First-principles data

1. Sr2Cu3ZnSn4 in P-4m2: r2SCAN average Bader charge of Sr 1.39 e, average Bader charge of Cu -0.41 e, average Bader charge of Zn -0.07 e, average Bader charge of Sn -0.37 e
2. Mn₃Fe in #123: r2SCAN average Bader charge of Mn 0.12 e, average Bader charge of Fe -0.36 e
3. RuBi4 in P4/nbm: r2SCAN+rVV10 average Bader charge of Ru -0.51 e, average Bader charge of Bi 0.13 e
4. Ca₃AgSi₃ in #12: r2SCAN average Bader charge of Ca 1.36 e, average Bader charge of Ag -0.66 e, average Bader charge of Si -1.14 e
5. NiPtAl₂ in #123: r2SCAN average Bader charge of Ni -1.10 e, average Bader charge of Pt -2.90 e, average Bader charge of Al 2.00 e
6. C₁₅H₁₁N₃O₃ in #2: r2SCAN+rVV10 average Bader charge of C 0.17 e, average Bader charge of H 0.08 e, average Bader charge of O -0.74 e, average Bader charge of N -0.40 e
7. Gd₂Fe₃Si₅ in #128: r2SCAN average Bader charge of Gd 1.46 e, average Bader charge of Fe -0.36 e, average Bader charge of Si -0.36 e
8. Y4Sb2AsSe in P2/m: r2SCAN+rVV10 average Bader charge of Y 1.75 e, average Bader charge of Sb -1.78 e, average Bader charge of As -1.92 e, average Bader charge of Se -1.54 e
9. Pb₂HgO₂Br₂ in #12: r2SCAN+rVV10 average Bader charge of Pb 1.33 e, average Bader charge of Hg 0.90 e, average Bader charge of O -1.13 e, average Bader charge of Br -0.65 e
10. La₃YCu₂O₈ in #99: r2SCAN+U average Bader charge of La 2.10 e, average Bader charge of Y 2.23 e, average Bader charge of Cu 1.04 e, average Bader charge of O -1.33 e
11. LaScPt₂Al in #119: r2SCAN average Bader charge of La 1.61 e, average Bader charge of Sc 1.55 e, average Bader charge of Pt -2.32 e, average Bader charge of Al 1.49 e
12. Tl2Au2P2Se6 in C2/m: r2SCAN+rVV10 average Bader charge of Tl 0.62 e, average Bader charge of Au -0.02 e, average Bader charge of P 0.41 e, average Bader charge of Se -0.34 e